First-principles data

[PET-MAD-S 1.6 (machine-learned potential)] In₃LiSb₂Te₂ (No. 115): enthalpy of formation = -0.51 eV/atom
[PET-OMat-S (machine-learned potential)] PtTi (No. 129): enthalpy of formation = -0.80 eV/atom
[RPA@r²SCAN] CoGeNi2Si4 (Pmm2) (remark: doubtful: it includes the strain energy of another functional's geometry): enthalpy of formation = 0.02 eV/atom
[r2SCAN meta-GGA] AuSr₂Sb (No. 225): enthalpy of formation = -1.07 eV/atom
[HSE06 hybrid DFT] Al₄CuNi₂ (No. 166): enthalpy of formation = -0.27 eV/atom
[WC] CuInBaS₃ (No. 63): enthalpy of formation = -1.04 eV/atom
[r2SCAN meta-GGA] Co₃FeB₄ (No. 6) (remark: doubtful: it includes the strain energy of another functional's geometry): enthalpy of formation = -0.26 eV/atom
[vdW-DF2] In₂Co₂Ir₂FeMn (No. 23) (remark: doubtful: it includes the strain energy of another functional's geometry): enthalpy of formation = 0.13 eV/atom
[DFT (PBEsol)] MnAgSe₂ (No. 160): enthalpy of formation = -0.23 eV/atom
[SCAN+rVV10] Zn9Te2SeC9 (P-62m) (remark: doubtful: it includes the strain energy of another functional's geometry): enthalpy of formation = 0.79 eV/atom
[MACE-MPA-0 (machine-learned potential)] SnGe₂O₆ (No. 162): enthalpy of formation = -1.78 eV/atom
[MS2] KCuSe (P63/mmc): enthalpy of formation = -0.65 eV/atom
[MACE-MPA-0 (machine-learned potential)] Al₂AuAg₇Sb (No. 8): enthalpy of formation = -0.06 eV/atom
[r2SCAN meta-GGA] CoSc₂SiGe (No. 12): enthalpy of formation = -0.85 eV/atom
[r²SCAN-L] AuNi₂ (No. 164): enthalpy of formation = 0.20 eV/atom
[r2SCAN meta-GGA] Pt₂Mg (No. 62): enthalpy of formation = -0.70 eV/atom
[r2SCAN meta-GGA] AgGaOS (P21/c): enthalpy of formation = -1.03 eV/atom
[r2SCAN meta-GGA] InAsF₆ (No. 148): enthalpy of formation = -2.26 eV/atom
[r2SCAN meta-GGA] Pt₂CoFe₃ (No. 12): enthalpy of formation = -0.23 eV/atom
[vdW-DF-cx] Mg4Pt3Hg (P4/mmm) (remark: doubtful: it includes the strain energy of another functional's geometry): enthalpy of formation = -0.72 eV/atom
[DFT (PBEsol)] Ag₂CaLi₂Sb₂ (No. 166): enthalpy of formation = -0.57 eV/atom
[r²SCAN+D3(BJ)] C₂H₈AtN (No. 12): enthalpy of formation = -0.30 eV/atom
[r2SCAN meta-GGA] In2GaAlAs4 (R3m): enthalpy of formation = -0.44 eV/atom
[MACE-MPA-0 (machine-learned potential)] Ti₃Si₅C₈ (No. 156): enthalpy of formation = -0.13 eV/atom